First-principles data

[harmonic transition-state theory on r2SCAN+rVV10//rev-vdW-DF2] the reaction ZrCp2Cl2* + H* → ZrCp2Cl* + HCl* on Al-terminated D023-ZrAl3(110) (remark: the same calculation in rev-vdW-DF2 missed its lab check on barriers; the path's real top is probably higher; only an estimate, as no saddle converged): log10 of the forward rate constant in s⁻¹ at 200 °C, per site at unit coverages = -5.7, log10 of the forward rate constant in s⁻¹ at 300 °C, per site at unit coverages = -2.4, log10 of the forward rate constant in s⁻¹ at 400 °C, per site at unit coverages = 0.0, log10 of the backward rate constant in site⁻¹ s⁻¹ at 300 °C and unit coverages = 9.3
[collision-limit rate theory on PW6B95-D3(BJ)//ωB97X-D3(BJ)] gas-phase ligand exchange Al(CH3CH(CH3)O)(CH3)2 + Ga(CH3)3 → Al(CH3)3 + Ga(CH3CH(CH3)O)(CH3)2 (remark: not checked against measurements; no saddle was found, and the real rate may be far lower): upper bound on log10(k∞/cm³ molecule⁻¹ s⁻¹) at 100 °C = -17.8, upper bound on log10(k∞/cm³ molecule⁻¹ s⁻¹) at 200 °C = -16.1, upper bound on log10(k∞/cm³ molecule⁻¹ s⁻¹) at 300 °C = -14.9, upper bound on log10(k∞/cm³ molecule⁻¹ s⁻¹) at 400 °C = -14.1
[DD-PBE0 on HSE06 geometries] wurtzite GaN, Li-P pair (Li_{Ga}–P_{N}), charge +1, spin 1/2, about C1 symmetry, nucleus: Ga with 3 N at 1.88 to 1.90 Å, 2.94 Å from the atom with the most spin (remark: this charge is never the stable one): nuclear quadrupole coupling constant (NQCC) of gallium-69 = 92.7 MHz, net spin within the atom's Voronoi cell = 0.031 electrons
[r2SCAN with semicore states] amorphous In-Ga-Zn-O (In:Ga:Zn = 1:4:1), O atom (bonded to 2 Ga and 1 Zn at 1.83 to 1.97 Å), quenched sample no. 4, free of defects (remark: such values missed their lab check; a learned potential made the glass): oxygen-17 quadrupolar coupling C_Q = 3.76 MHz
[HSE06] wurtzite AlN (P6_3mc, No. 186), Ge-Mg pair (Ge_{Al}–Mg_{Al}), charge +1, spin 1/2, about Cs symmetry, nucleus: Ge with 4 N at 1.85 to 1.88 Å, part of the defect, 4.95 Å from the atom with the most spin (remark: the isotropic part lacks core polarization): smallest-magnitude principal value of the ⁷³Ge hyperfine tensor = 0.15 MHz, germanium-73 hyperfine tensor eigenvalue with the middle absolute value = 0.49 MHz, principal component of A(⁷³Ge) with the largest absolute value = 0.51 MHz
[RPBE ΔSCF on r2SCAN+rVV10 geometries] bare C54-TiSi2(001), surface Ti atom (bonded to 7 Si, and to F and C of the adsorbate; level with the adsorbate-free surface's top heavy atom; one of 2 alike) beside intact adsorbed CF2, coverage 0.64 per nm² (remark: its lab check passed, but had no case like this; the thin slab distorts; the surface is metastable, as it has a lower form; at best metastable, as a reacted form is lower): Ti 2p3/2 BE shift from the substrate signal = 0.48 eV
[rev-vdW-DF2] the reaction SiF3CH3* → SiF2CH3* + F* on Si/Ti-terminated Ti5Si3(0001) (remark: not checked against measurements; the program warned about an electronic state): reaction energy with each species adsorbed separately = -1.51 eV
[one-shot HSE06 on r2SCAN+rVV10 orbitals and geometries] a free-standing (111) film of 6 cation layers cut from polar orthorhombic (Pca21) Hf0.5Zr0.5O2, polar axis c, Hf and Zr in alternate planes, 1×2 cell, with 2 × (OH⁻ added on the positive face and H⁺ added on the negative face), doped with 2 La for Hf and 1 O vacancy per 91 Å² cell, dopants in the outermost cation layer at the polarization's positive face (remark: the same calculation in r2SCAN+rVV10 missed its lab check; includes a lasting rearrangement of the host): E_seg(La) relative to mid-slab sites (negative if the segregated site is preferred) = -2.379 eV per La
[PBEsol on HSE06 geometries] ZB AsGa, Ga-Si pair (Ga_{As}–Si_{As}), charge 0, spin 1/2, about C1 symmetry, nucleus: Si with 4 Ga at 2.36 to 2.45 Å, part of the defect, 4.09 Å from the atom with the most spin (remark: sensitive to the k-mesh; the isotropic part lacks core polarization): ²⁹Si isotropic hf coupling (Axx + Ayy + Azz)/3 = -0.77 MHz, anisotropic HF interaction constant b for ²⁹Si (defined by A∥ = a + 2b) = -1.70 MHz
[TASK] Zn_Hf near the a-HfO2/a-InGa3Zn2O8 interface, 1.3 Å from interface 2 in a-HfO2, coordinated by 6 O (remark: one site in one model; a metastable level in HSE06; the same calculation in HSE06 missed its lab check): (0/-1) charge transition level above the a-InGa3Zn2O8 VBM = 0.33 eV
[HSE06] regular Si–O bond near the SiO2/Si0.5Ge0.5(001) interface, with the Si0.5Ge0.5 strained to Si, 0.8 Å into the amorphous SiO2 from interface 1, total charge 0, reaction: Si-O + H2 → Si-H + H-O (remark: one path at one site in one model; not checked against measurements): activation barrier in the forward direction = 3.00 eV, activation energy of the reverse reaction = 0.72 eV, reaction energy (negative = exothermic) = 2.27 eV
[r2SCAN+rVV10] fluorinated wurtzite ZnO(10-10), with 11.9 F per nm², ligand transfer F* + SiI4 → I* + SiFI3, which hands I to a top Zn atom (originally bonded to 4 F and 1 O), 1.34 nm² cell (remark: the surface is metastable, as it has a lower form): TS Bader partial charge on the reacting F atom = -0.83 e, TS Bader partial charge on the reacting Si atom = 1.97 e, TS Bader partial charge on the reacting I atom = -0.38 e
[HSE06 on r2SCAN geometries] non-crystalline Ga-Zn oxide of metal composition Ga:Zn = 2:1, O atom (bonded to 2 Ga and 1 Zn; 3.36 Å from the defect) (the higher in coupling of 2 such) at an O vacancy with two H 3.4 and 5.8 Å away (charge +2; as one H on metal and a hydroxyl; the missing O was bonded to 2 Ga and 1 Zn; the metals nearest to the vacant site are Ga at 1.7 Å, Ga at 2.0 Å, Zn at 2.2 Å, Ga at 3.3 Å and Zn at 3.4 Å) (remark: such values missed their lab check; a learned potential made the glass; includes a lasting rearrangement of the glass): oxygen-17 quadrupolar coupling C_Q = 6.31 MHz
[PBEsol ΔSCF on r2SCAN geometries] cubic Y2O3 (Ia-3), F on O's site next to Ge on Y's site, charge 0, on the Y site with 6 O at 2.28 Å, atom: Ge with 3 O at 1.95 to 2.04 Å, part of the defect (remark: such values missed their lab check): ΔEB(Ge 2p) relative to Ge_Y (q = +1) = -1.34 eV
[DD-RSH-CAM] AlSb (F-43m), Bi on Al's site (remark: spin-orbit coupling matters here, and is left out): (+/0) CTL above the VBM = 0.72 eV, (+/0) CTL below the CBM = 1.07 eV
[B3LYP-D4/C-PCM] the second transition state in the aqueous cleavage of the Sn-O bond of Sn(OH)3-OZn(OH)(H2O)2 (a cluster model of an oxide of In, Ga, Zn or Sn, such as IGZO or ITO) by H2O2 (keeping its O-O bond), 3 further explicit waters, etchant at 1 mol/L, a path on which the metal first binds the new group; at this point: 2 H transfers: magnitude of the imaginary frequency ν‡ = 845 cm^-1
[rev-vdW-DF2] HCOOH(ads) → HCOO(ads) + H(ads) on acetylacetonate-covered Ir(211) (1.6 ligands/nm²), 1.82 nm² cell, acac: acetylacetonate (remark: this method missed its lab check on clean surfaces' barriers; the layer has a lower arrangement that the search missed; counts from the reactant's rearranged layer; the top may be too high, as its layer is in a higher form than the reactant's; the search may have missed a lower arrangement of the layer; any barrier to entering the layer is left out): apparent activation energy relative to the gas-phase reactant = -0.68 eV
[RPBE ΔSCF on r2SCAN+rVV10 geometries] bare Pt(111), surface Pt atom (bonded to 9 Pt, and to N of the adsorbate; 0.1 Å above the adsorbate-free surface's top heavy atom) beside reacted N2O (split into N2 (on Pt) and O (on Pt)), coverage 0.94 per nm² (remark: other products may be lower): Pt 4f7/2 binding energy (referenced to the Fermi level, calibrated to one measured line) = 71.53 eV, Pt 4f7/2 BE shift from the substrate signal = 0.47 eV
[r2SCAN+rVV10] polar orthorhombic (Pca21) HfO2 with Sn on 6.25% of the cation sites, (001) film at 0% biaxial strain, one quasi-random Hf30Sn2O64 cell: effective coordination number of Sn = 6.6, mean Sn bond length = 2.116 Å, effective coordination number of Hf = 6.8, mean Hf bond length = 2.131 Å, effective coordination number of O = 3.4, mean O bond length = 2.129 Å
[harmonic transition-state theory on optB88-vdW//rev-vdW-DF2] reaction Ni(Cp)* → Ni(cyclo[CCHCHCHCH])* + H* on Al-terminated Ni2Al3(10-11) (remark: the same calculation in rev-vdW-DF2 missed its lab check on barriers): 200 °C forward rate constant, log10(k/s⁻¹) = -2.7, 300 °C forward rate constant, log10(k/s⁻¹) = 0.0, 400 °C forward rate constant, log10(k/s⁻¹) = 1.8, log10 of the backward rate constant in site⁻¹ s⁻¹ at 300 °C and unit coverages = 1.4
[r2SCAN] an O vacancy near the interface of amorphous La2O3 on amorphous HfO2, 1.3 Å into the amorphous HfO2 from interface 1, total charge +1, reaction: H in the O vacancy → the vacancy + H on a nearby anion (remark: one path at one site in one model; the products have a lower arrangement; not checked against measurements): activation energy of the reverse reaction = 0.42 eV, reaction energy (negative = exothermic) = 2.07 eV
[LAK on r2SCAN geometries] non-crystalline In-Zn oxide of metal composition In:Zn = 2:1, O atom (bonded to 1 In and 3 Zn at 1.94 to 2.24 Å), quenched sample no. 4, free of defects (remark: such values missed their lab check; a learned potential made the glass; the sign means little, as η is near 1): oxygen-17 quadrupolar coupling C_Q = 2.15 MHz
[r2SCAN] CTi (Fm-3m, No. 225), Ge diffusion via vacancies, C-site substitutional–vacancy pair, vacancy also on the C site (remark: not checked against measurements; activation energies built on it missed their lab check): 3D migration barrier = 2.65 eV, energy of the highest solute–vacancy exchange transition state above the lowest-energy solute–vacancy pair = 2.14 eV
[LDA] perovskite compound PbTiO3, (111) film, in-plane biaxial strain of -2%, s.g. Cm, pseudocubic lattice vectors a ≤ b ≤ c, one domain, T = 0 K, at fixed strain (remark: the same calculation in r2SCAN+rVV10 missed its lab check; functionals give different space groups; the cell is polar, so this may be a frozen ferroelectric's response; one mode may be slightly unstable; r2SCAN+rVV10 missed a lab check of how strain shifts anatase's soft mode): induced OOP polarization at 1 MV/cm (dielectrically softer sense) = 4.77 μC/cm², volumetric energy storage density (ESD) at 1 MV/cm across the film thickness in the softer bias polarity = 2.49 J/cm³